Calculations on cubic CuFeZrSc (F-43m, No. 216) with r2SCAN meta-GGA yield an absorption of a small sphere in water (400 to 700 nm) of 19 μm²/μm³ and an absorption of a small sphere in water (700 to 1350 nm) of 6.4 μm²/μm³.

With r2SCAN meta-GGA, we obtain for tetragonal GaPd₄La₂Ge₃ (P-4m2, No. 115) an absorption of a small sphere in water (400 to 700 nm) of 26 μm²/μm³ and an absorption of a small sphere in water (700 to 1350 nm) of 6.4 μm²/μm³.

Calculations on orthorhombic CuRh₆Sc₅ (Immm, No. 71) with r2SCAN meta-GGA yield an absorption of a small sphere in water (400 to 700 nm) of 18 μm²/μm³ and an absorption of a small sphere in water (700 to 1350 nm) of 4.8 μm²/μm³.

Calculations on Hf2Pt9Ge (P4/mmm) with r2SCAN meta-GGA yield an absorption of a small sphere in water (400 to 700 nm) of 7.7 μm²/μm³ and an absorption of a small sphere in water (700 to 1350 nm) of 2.1 μm²/μm³.

With r2SCAN meta-GGA, we obtain for Y3Mg2AgAu3 (Amm2) an absorption of a small sphere in water (400 to 700 nm) of 26 μm²/μm³ and an absorption of a small sphere in water (700 to 1350 nm) of 6.2 μm²/μm³.

With r2SCAN meta-GGA, we obtain for orthorhombic Ga₆Cu₆Ca (Immm, No. 71) an absorption of a small sphere in water (400 to 700 nm) of 12 μm²/μm³ and an absorption of a small sphere in water (700 to 1350 nm) of 3.4 μm²/μm³.

With r2SCAN meta-GGA, we obtain for Sr2PdPtAl4 (Amm2) an absorption of a small sphere in water (400 to 700 nm) of 28 μm²/μm³ and an absorption of a small sphere in water (700 to 1350 nm) of 6.7 μm²/μm³.

With r2SCAN meta-GGA, we obtain for tetragonal Zn₅Pt₂Rh (I4/mmm, No. 139) an absorption of a small sphere in water (400 to 700 nm) of 21 μm²/μm³ and an absorption of a small sphere in water (700 to 1350 nm) of 5.1 μm²/μm³.

Calculations on rhombohedral SnInPd₄Mg₂ (R-3m, No. 166) with r2SCAN meta-GGA yield an absorption of a small sphere in water (400 to 700 nm) of 35 μm²/μm³ and an absorption of a small sphere in water (700 to 1350 nm) of 1.5 μm²/μm³.

With r2SCAN meta-GGA, we obtain for tetragonal Ga₂CuPtY (P4/nmm, No. 129) an absorption of a small sphere in water (400 to 700 nm) of 26 μm²/μm³ and an absorption of a small sphere in water (700 to 1350 nm) of 4.9 μm²/μm³.

Calculations on orthorhombic AlNb₂Ta₃ (Cmmm, No. 65) with r2SCAN meta-GGA yield an absorption of a small sphere in water (400 to 700 nm) of 13 μm²/μm³ and an absorption of a small sphere in water (700 to 1350 nm) of 4.4 μm²/μm³.

With r2SCAN meta-GGA, we obtain for hexagonal ZnNiDy (P-62m, No. 189) an absorption of a small sphere in water (400 to 700 nm) of 17 μm²/μm³ and an absorption of a small sphere in water (700 to 1350 nm) of 5.3 μm²/μm³.

With r2SCAN meta-GGA, we obtain for MoSnSb (Fddd) an absorption of a small sphere in water (400 to 700 nm) of 8.3 μm²/μm³ and an absorption of a small sphere in water (700 to 1350 nm) of 5.9 μm²/μm³.

With r2SCAN+rVV10, we obtain for monoclinic PtSbSe₄ (C2/m, No. 12) an absorption of a small sphere in water (400 to 700 nm) of 8.5 μm²/μm³ and an absorption of a small sphere in water (700 to 1350 nm) of 3.1 μm²/μm³.

With r2SCAN meta-GGA, we obtain for tetragonal Al₂Pd₉Ti (P4/mmm, No. 123) an absorption of a small sphere in water (400 to 700 nm) of 11 μm²/μm³ and an absorption of a small sphere in water (700 to 1350 nm) of 3.3 μm²/μm³.

Calculations on tetragonal NiLaBaO₄ (I4mm, No. 107) with r2SCAN+U yield an absorption of a small sphere in water (400 to 700 nm) of 9.6 μm²/μm³ and an absorption of a small sphere in water (700 to 1350 nm) of 14 μm²/μm³.

Calculations on Mg3InAl (Pnma) with r2SCAN meta-GGA yield an absorption of a small sphere in water (400 to 700 nm) of 5.6 μm²/μm³ and an absorption of a small sphere in water (700 to 1350 nm) of 1.7 μm²/μm³.

With r2SCAN meta-GGA, we obtain for Nb3VRu4 (P4/mmm) an absorption of a small sphere in water (400 to 700 nm) of 7.5 μm²/μm³ and an absorption of a small sphere in water (700 to 1350 nm) of 3.9 μm²/μm³.

With r2SCAN meta-GGA, we obtain for AgMn2S4 (Fd-3m) an absorption of a small sphere in water (400 to 700 nm) of 16 μm²/μm³ and an absorption of a small sphere in water (700 to 1350 nm) of 11 μm²/μm³.

Calculations on tetragonal Ni₇MgSb₂ (I4/mmm, No. 139) with r2SCAN meta-GGA yield an absorption of a small sphere in water (400 to 700 nm) of 20 μm²/μm³ and an absorption of a small sphere in water (700 to 1350 nm) of 3.5 μm²/μm³.

With r2SCAN meta-GGA, we obtain for cubic ScPtRa₂O₆ (Fm-3m, No. 225) an absorption of a small sphere in water (400 to 700 nm) of 2.7 μm²/μm³ and an absorption of a small sphere in water (700 to 1350 nm) of 5.9 μm²/μm³.

With r2SCAN meta-GGA, we obtain for tetragonal GaPd₉Hf₂ (P4/mmm, No. 123) an absorption of a small sphere in water (400 to 700 nm) of 8.8 μm²/μm³ and an absorption of a small sphere in water (700 to 1350 nm) of 2.6 μm²/μm³.

Calculations on tetragonal Bi₄SnIn₄ (I4/m, No. 87) with r2SCAN+rVV10 yield an absorption of a small sphere in water (400 to 700 nm) of 7.6 μm²/μm³ and an absorption of a small sphere in water (700 to 1350 nm) of 1.9 μm²/μm³.

Calculations on orthorhombic Ta₄BTe₈ (Pbam, No. 55) with r2SCAN+rVV10 yield an absorption of a small sphere in water (400 to 700 nm) of 11 μm²/μm³ and an absorption of a small sphere in water (700 to 1350 nm) of 5.2 μm²/μm³.

With r2SCAN meta-GGA, we obtain for Fe7Zn (Fm-3m) an absorption of a small sphere in water (400 to 700 nm) of 18 μm²/μm³ and an absorption of a small sphere in water (700 to 1350 nm) of 4.7 μm²/μm³.

Calculations on Sr2Au2Zn (Immm) with r2SCAN meta-GGA yield an absorption of a small sphere in water (400 to 700 nm) of 31 μm²/μm³ and an absorption of a small sphere in water (700 to 1350 nm) of 5.5 μm²/μm³.

Calculations on monoclinic Zn₂Ca₃Ge₂ (C2/m, No. 12) with r2SCAN meta-GGA yield an absorption of a small sphere in water (400 to 700 nm) of 17 μm²/μm³ and an absorption of a small sphere in water (700 to 1350 nm) of 7.0 μm²/μm³.

Calculations on rhombohedral tin ditelluride (R-3m, No. 166) with r2SCAN+rVV10 yield an absorption of a small sphere in water (400 to 700 nm) of 16 μm²/μm³ and an absorption of a small sphere in water (700 to 1350 nm) of 5.6 μm²/μm³.

With r2SCAN meta-GGA, we obtain for cubic InRuNiZr (F-43m, No. 216) an absorption of a small sphere in water (400 to 700 nm) of 12 μm²/μm³ and an absorption of a small sphere in water (700 to 1350 nm) of 5.3 μm²/μm³.

Calculations on rhombohedral Au₆AgBa₂Si (R-3m, No. 166) with r2SCAN meta-GGA yield an absorption of a small sphere in water (400 to 700 nm) of 26 μm²/μm³ and an absorption of a small sphere in water (700 to 1350 nm) of 6.4 μm²/μm³.

Calculations on cubic Fe₃TiC (Pm-3m, No. 221) with r2SCAN meta-GGA yield an absorption of a small sphere in water (400 to 700 nm) of 11 μm²/μm³ and an absorption of a small sphere in water (700 to 1350 nm) of 3.3 μm²/μm³.

With r2SCAN meta-GGA, we obtain for orthorhombic Pd₂SrP₄ (Fddd, No. 70) an absorption of a small sphere in water (400 to 700 nm) of 16 μm²/μm³ and an absorption of a small sphere in water (700 to 1350 nm) of 8.5 μm²/μm³.